Relaxed structures from a DFT study of Ta on Si's site in SiC (P63mc); 4H polytype, on the quasi-cubic site of Si

They can include metastable forms, forms that only their symmetry keeps from distorting, and reference structures, such as a clean host or a free molecule. Many lattices were held, and may come from another functional. Learned potentials proposed many of the starting structures, and made any amorphous part.

A supercell with the defect (80 C, 79 Si and 1 Ta atoms, net moment 1 μB), relaxed in HSE06:
160
Lattice="-6.1558 10.6622 0 7.6948 -2.6655 -10.0772 -12.3116 -5.3311 0" pbc="T T T"
Si -1.539 -2.665 -10.057
Si -9.229 0.002 -10.074
Si -10.768 2.666 -10.076
C -6.157 -5.331 -8.187
C -3.082 -5.347 -8.204
C -7.701 -2.664 -8.191
C -4.636 -2.66 -8.206
C 1.552 -2.663 -8.199
C 4.622 -2.664 -8.188
C -9.231 0.001 -8.185
C -6.158 0 -8.19
C -3.092 0.012 -8.205
C 0.009 0.011 -8.2
C 3.077 0 -8.186
C -10.772 2.663 -8.188
C -7.694 2.665 -8.19
C -4.62 2.664 -8.195
C -1.541 2.666 -8.185
C 1.541 2.67 -8.188
C -6.153 5.317 -8.203
C -3.077 5.33 -8.186
C 0.001 5.331 -8.19
C -1.545 -2.665 -8.127
Si -4.622 -6.229 -7.558
Si -6.168 -3.553 -7.56
Si -3.131 -3.582 -7.58
Si 0.039 -3.579 -7.579
Si -7.697 -0.889 -7.557
Si -4.621 -0.888 -7.563
Si 1.535 -0.89 -7.561
Si 4.616 -0.889 -7.558
Si -1.542 -0.835 -7.582
Si -9.233 1.776 -7.558
Si -6.157 1.776 -7.56
Si -3.085 1.783 -7.56
Si 0.003 1.787 -7.558
Si 3.074 1.778 -7.557
Si -7.696 4.441 -7.562
Si -4.615 4.434 -7.56
Si -1.537 4.443 -7.558
Si 1.541 4.446 -7.558
Si -3.068 7.107 -7.558
Si 0.003 7.105 -7.559
C -7.7 -6.222 -5.663
C -9.247 -3.554 -5.661
C -6.195 -3.554 -5.665
C -3.235 -3.634 -5.727
C -10.769 -0.879 -5.661
C -7.702 -0.89 -5.661
C -4.626 -0.89 -5.664
C 1.528 -0.894 -5.665
C -1.563 -0.681 -5.723
C -12.306 1.77 -5.663
C -9.233 1.775 -5.662
C -6.161 1.775 -5.662
C -3.096 1.807 -5.664
C 0.013 1.809 -5.662
C -10.79 4.415 -5.664
C -7.7 4.44 -5.664
C -4.6 4.413 -5.665
C -1.535 4.443 -5.663
C -5.978 6.987 -5.716
C -3.04 7.105 -5.663
Ta -1.485 -2.645 -5.203
Si -6.163 -5.332 -5.044
Si -7.714 -2.665 -5.038
Si -4.66 -2.675 -5.039
Si -10.768 -2.648 -5.036
Si -9.233 0.004 -5.038
Si -6.164 -0.001 -5.039
Si 0.014 0.047 -5.036
Si 3.075 0 -5.041
Si -3.114 0.05 -5.032
Si -13.832 2.665 -5.04
Si -10.775 2.653 -5.038
Si -7.698 2.662 -5.039
Si -4.622 2.663 -5.035
Si -1.542 2.673 -5.041
Si -9.263 5.308 -5.041
Si -6.13 5.274 -5.031
Si -3.072 5.327 -5.041
Si 0.002 5.331 -5.039
Si -4.562 7.989 -5.034
C -9.235 -5.331 -3.152
C -4.62 -2.666 -3.151
C -13.846 2.667 -3.151
C -1.541 2.666 -3.15
C -12.312 5.332 -3.154
C -9.237 5.33 -3.152
C -3.078 5.33 -3.151
C -10.77 -2.66 -3.145
C -7.699 -2.664 -3.147
C -12.311 0.001 -3.147
C -9.233 0.002 -3.147
C -6.158 0.001 -3.146
C -3.083 0.004 -3.144
C 0.002 0.009 -3.149
C -10.772 2.662 -3.147
C -7.695 2.665 -3.146
C -4.619 2.664 -3.146
C -6.155 5.324 -3.144
C -7.676 8.003 -3.087
C -4.608 7.997 -3.147
Si -10.769 -4.438 -2.52
Si -7.695 -4.443 -2.524
Si -12.313 -1.776 -2.52
Si -9.233 -1.771 -2.513
Si -6.156 -1.777 -2.52
Si -3.076 -1.779 -2.519
Si -13.851 0.89 -2.523
Si -10.77 0.887 -2.515
Si -7.696 0.889 -2.515
Si -4.618 0.891 -2.514
Si -1.539 0.891 -2.519
Si -15.383 3.555 -2.518
Si -12.31 3.555 -2.523
Si -9.233 3.555 -2.52
Si -6.154 3.552 -2.514
Si -3.079 3.554 -2.52
Si -10.773 6.22 -2.522
Si -7.697 6.22 -2.516
Si -4.615 6.219 -2.519
Si -6.144 8.893 -2.506
C -10.768 -4.443 -0.627
C -12.312 -1.777 -0.625
C -9.232 -1.772 -0.613
C -6.154 -1.777 -0.625
C -13.854 0.891 -0.63
C -10.77 0.887 -0.614
C -7.695 0.888 -0.613
C -4.614 0.891 -0.622
C -1.535 0.889 -0.622
C -15.385 3.555 -0.623
C -12.313 3.556 -0.63
C -9.233 3.555 -0.625
C -6.151 3.554 -0.622
C -3.076 3.555 -0.623
C -13.849 6.217 -0.631
C -10.771 6.22 -0.624
C -7.692 6.214 -0.616
C -4.616 6.222 -0.624
C -9.234 8.889 -0.619
C -6.141 8.892 -0.61
Si -10.774 -2.671 -0.009
Si -7.693 -2.672 -0.009
Si -12.321 0.001 -0.01
Si -6.15 0 -0.006
Si -3.076 0 0
Si -13.85 2.666 -0.004
Si -10.778 2.67 -0.01
Si -7.69 2.67 -0.007
Si -4.615 2.666 0.001
Si -1.539 2.665 -0.001
Si -15.388 5.33 -0.003
Si -12.312 5.33 -0.006
Si -9.233 5.331 0
Si -6.154 5.331 0
Si -3.08 5.332 -0.003
Si -10.771 7.996 0
Si -7.69 7.997 -0.006
